We ran SCAN on the hafnium vanadium oxide HfVO4 in Cmmm, No. 65 and found that its largest spin moment on one atom is 0.998 μB.